First-principles data

At the N12 level, the (100) surface of CuInSn (P4/nmm) (6.7 Å film) (remark: doubtful) shows a density of states N(E) averaged over approximately E<sub>F</sub> ± 0.2 eV of 0.579 states/eV per atom.
At the HSE06 level, a (110) slab of TiRu<sub>5</sub>Si<sub>4</sub> (#123) (film thickness 8.3 Å) shows a density of states N(E) averaged over approximately E<sub>F</sub> ± 0.2 eV of 0.282 states/eV per atom.
According to r2SCAN+SOC, a (010) slab of NbRuP (#62) (film thickness 3.7 Å) has a density of states N(E) averaged over approximately E<sub>F</sub> ± 0.2 eV of 0.907 states/eV per atom.
At the WC level, a slab model of the (10-10) surface of Ca<sub>3</sub>Mg<sub>3</sub>In<sub>2</sub>Ga (around 14 Å in thickness, indices relative to the ordered structure's axes, outermost Ca exchanged for Ba) (remark: doubtful) shows a density of states N(E) averaged over approximately E<sub>F</sub> ± 0.2 eV of 0.642 states/eV per atom.
According to r2SCAN+SOC, WRu3Si2 (P4/mmm) has a density of states N(E) averaged over approximately E<sub>F</sub> ± 0.2 eV of 0.340 states/eV per atom.
At the BEEF-vdW level, the (010) surface of Sr3In4Ge2 (C2/m) (6.9 Å film) shows a density of states N(E) averaged over approximately E<sub>F</sub> ± 0.2 eV of 0.545 states/eV per atom.
At the r²SCAN level, a (100) slab of Zn<sub>2</sub>InAl<sub>2</sub> (#139) (film thickness 9.9 Å) (remark: doubtful) shows a density of states N(E) averaged over approximately E<sub>F</sub> ± 0.2 eV of 0.373 states/eV per atom.
According to PBEsol, a (001) slab of NbFeGe (#62) (film thickness 10.5 Å) (remark: doubtful) has a density of states N(E) averaged over approximately E<sub>F</sub> ± 0.2 eV of 0.885 states/eV per atom, a degree of spin polarisation around E<sub>F</sub> of -5.75 % and a maximum site-projected spin moment of 2.227 Bohr magnetons.